DFT results

## Si in place of Hf paired with a vacancy of O at the 180° domain wall on (010) in polar orthorhombic (Pca21) Hf0.5Zr0.5O2, with the tetragonal pattern reversed and the polar layers in register, which is locally Pbca, cations ordered in planes that alternate along c, charge 0, defect at (0, 0, 0) and (0.25, -0.25, 0.25) of the non-polar parent's cell, 3-fold O site, one defect per 53 Å² of wall
r²SCAN+rVV10 results
shortest bond length of Si at its most favorable position at the domain wall: 1.67 angstrom
Bader charge of Si at its most stable site at the domain wall: 3.30 e
minimum Si bond length in the lower-energy domain: 1.67 angstrom
net atomic charge of Si from Bader analysis, preferred domain: 3.30 e

## Si substituting for Al at the 180° domain wall on (21-30) in wurtzite AlN, array of kinks spaced 2.5 cells apart on an IDB*, wall moves as the kinks move, defect of charge +1, wall area 123 Å²/defect
r²SCAN+rVV10 results
shortest bond length of Si at its most favorable position at the domain wall: 1.76 angstrom
Bader charge of Si at its most stable site at the domain wall: 3.16 e
minimum Si bond length in the lower-energy domain: 1.77 angstrom
net atomic charge of Si from Bader analysis, preferred domain: 3.15 e